Simulation summary

| crystal | system | theory | remark | result |
|---|---|---|---|---|
| O vacancy with 2 neighboring O replaced by 2 N, near the a-Al2O3/a-InGaZnO4 interface | depth in a-InGaZnO4 = 0.7 Å, relative to interface 2 | r²SCAN | one site in one model; a metastable level in HSE06; the glass itself may hold the carrier; includes a wider rearrangement of the stack; an unsure charge correction; the same calculation in HSE06 missed its lab check | E_t − E_v (+4/+3), a-InGaZnO4 1.34 eV |
| Ruddlesden-Popper Sr3Sn2O7 | stress-free, space group Cmc21 | r²SCAN+rVV10 | not checked against measurements | average bond length at the Sr sites 2.643 Å; smallest nearest-neighbor distance around Sr 2.422 Å; effective coordination number of Sr 7.4; maximum deviation of strontium from its ideal crystallographic position 0.15 Å; average bond length at the Sn sites 2.054 Å; smallest nearest-neighbor distance around Sn 2.045 Å |